Simulation summary

regular As-As bond with added 2 H near the interface of Al2O3 on As-terminated In0.5Ga0.5As(001), d = 1.2 Å into In₀.₅Ga₀.₅As, interface 1: upper As-term. In₀.₅Ga₀.₅As(001)/Al₂O₃ by HSE06 hybrid DFT (remark: one site in one model) => total spin moment in charge state 0 0.00 μB
H₃PO₄ attack on a Sc(OH)₂(H₂O)-OSc(OH)₂(H₂O) cluster representing Sc₂O₃ with Sc–O bond rupture in aqueous medium, extra explicit waters: 3, etchant: 1 M, path: new group binds to the metal first by LC-ωPBE-D3(BJ)/SMD//B3LYP-D4 (remark: this method missed its lab check; the change with temperature is unreliable; the metal has fewer neighbors than in many solids, so may react far more easily than its film; the metal may hold too few waters; ωB97M-V's barriers on metals are below measured ones; forms with a further bridge, which can be much lower, were left out) => log10 of the reaction rate per bond in 1/s from the Eyring equation at 80 °C with 1 M etchant 4.8, log10 of the reaction rate per bond in 1/s from the Eyring equation at 160 °C with 1 M etchant 6.1
alpha-quartz SiO₂, nearest-neighbor C_Si–V_Si pair, charge 0, atom: C with 4 O at 1.36 to 1.48 Å, part of the defect by r²SCAN ΔSCF (remark: such values missed their lab check) => C 1s core-level shift with respect to C_Si in the 0 charge state -0.46 eV, initial-state contribution to the C 1s core-level shift relative to substitutional C on the Si site in charge state 0 -0.24 eV, final-state contribution to the C 1s core-level shift relative to C on the Si site in charge state 0 -0.22 eV
beta-Ga₂O₃ (space group #12), Ni_Ga, 6-fold O-coordinated Ga site, mean distance 2.00 Å, total magnetic moment 1 μB for q = 0 and 2 μB for q = -1 by DD-r²SCAN => mass-weighted structural difference ΔQ = (Σ mi ΔR_i²)^½ between charge states 0 and -1 1.97 amu^½ Å, maximum ionic displacement between the 0 and -1 charge states 0.17 Å
bare Cu(111), ordered monolayer of the alcohol C4H10O (R-OH → RO* + ½ H2, R = butyl), 4.55 molecules per nm², 1 per cell by rev-vdW-DF2 (remark: this kind of calculation missed its lab check) => adlayer thickness from the outermost atom of the uncoated surface to that of the adsorbates, disregarding hydrogen 5.4 Å
monoclinic HfO₂, nearest-neighbor F_O–Si_Hf pair, charge state +1, at the O site coordinated by 3 Hf at 2.04–2.14 Å by r2SCAN meta-GGA => O Bader charge (one atom, 3.7 Å from the defect center) -1.29 e, average partial charge from Bader analysis of 2 oxygen atoms 3.8 Å away from the defect center -1.33 e, Hf Bader charge (one atom, 3.9 Å from the defect center) 2.66 e, O Bader charge (one atom, 4.2 Å from the defect center) -1.35 e
Y2Rh3Sn5 (space group Cmc21), r2SCAN structure, axes a < c < b by HSE06 + Boltzmann transport with a constant relaxation time (remark: the same calculation in r2SCAN missed its lab check on Hall coefficients for a constant mean free path; so anisotropic that a polycrystal's value can lie far from the mean) => ordinary RH at 295 K (H ∥ a, low-field limit, negative if electron-like) 6.06 ×10⁻¹⁰ m³/C, ordinary RH at 295 K (H ∥ b, low-field limit, negative if electron-like) 3.30 ×10⁻¹⁰ m³/C, ordinary Hall resistivity per unit field ρH/B at 295 K for weak B along c (negative for electron-like conduction) 6.07 ×10⁻¹⁰ m³/C, ordinary Hall coefficient R0 in the weak-field limit at 295 K, averaged over directions (negative for electron-like carriers) 5.14 ×10⁻¹⁰ m³/C
free-standing (101) slab of tetragonal (P42/nmc) Hf₀.₅Zr₀.₅O₂ with 5 cation layers, Miller indices referred to a 3.6 × 3.6 × 5.2 Å cell, alternating Hf and Zr planes, 2 H₂O adsorbed per 45 Å² cell on each surface by r²SCAN on r²SCAN+rVV10 geometries (remark: not checked against measurements) => bulk energy of the parent phase with respect to monoclinic P21/c bulk 114.1 meV per cation
free-standing (110) slab of monoclinic (P21/c) ZrO₂ with 8 cation layers, H₂O adsorbed on both faces, 3 per 39 Å² on each by r²SCAN+rVV10 (remark: not checked against measurements) => energy with respect to the bulk monoclinic (P21/c) phase and isolated H₂O at 0 K -81.3 meV per cation
the gas-phase dissociative ionization e⁻ + GaMe(CF3) → GaMe⁺ + CF3 + 2 e⁻ by CCSD(T)//ωB97X-D3(BJ) (remark: not checked against measurements) => Eth (thermochemical, 0 K) 9.29 eV
Pd (space group Fm-3m), C trapped at a vacancy by r²SCAN+rVV10 on rescaled r²SCAN geometries (remark: not checked against measurements; run without spin, though r2SCAN would give the crystal moments; a site further from the vacancy may bind it more) => log10 of the vacancy concentration per host atom required to trap 50% of the C at 100 °C -1.3, log10 of the vacancy concentration per host atom required to trap 50% of the C at 400 °C -1.0, log10 of the vacancy concentration per host atom required to trap 50% of the C at 800 °C -0.9
hydrogen-passivated Si(111) surface with one H per outermost Si atom, Hf atom (in Cl3Hf; bonded to 3 Cl, and to Si of the surface) of the adsorbed product of the step Si-H* + HfCl4 → Si-HfCl3* + HCl, adsorbed at a surface density of 0.87 × 10¹⁴ per cm² by r²SCAN ΔSCF on r²SCAN+rVV10 geometries (remark: its lab check passed, but had no case like this; its calibration, in a metal, may not carry over; the product may have lower forms; less sure, as electrons probably drifted into a level that the hole pulls down; less sure for a transition metal in a compound) => BE(Hf 4f7/2) relative to E_vac of the surface prior to adsorption (single-line experimental calibration) 21.78 eV
electron-impact ion-pair formation from gas-phase ReO₂Cl giving ReOCl⁺ and O⁻ by r²SCAN-D4//ωB97X-D3(BJ) (remark: not checked against measurements) => Eth (thermochemical, 0 K) 14.36 eV
GaSb (space group #216), Sn_Sb at the (110) APB, q = -1 by HSE06 on r²SCAN geometries (VASP) (remark: not checked against measurements) => segregation energy at the site closest to the fault plane (negative = bound) -0.228 eV
Si dangling bond (backed by three O) with added OH near the interface of nitrided SiO2 on Si(001), at a depth of 5.9 Å in amorphous SiO₂ from interface 1 by HSE06 hybrid DFT (remark: one site in one model; shallow levels aren't counted; a lower structure may be missing) => q for all EF within the Si band gap 0.00 e
GaN(0001), with H on three in four of the top Ga atoms, band of the bend of GaH bonded to three N (9 modes per cell), in-plane cell area of 1.0 nm² by rev-vdW-DF2 (remark: the slab has an unscreened polarization field) => intensity-weighted band centre (harmonic) 532 cm-1